PBEsol run on intermetallic AgLa₂Y [P4/mmm, #123] (remark: without LO-TO splitting) finished: ω_max(Γ) = 139 cm-1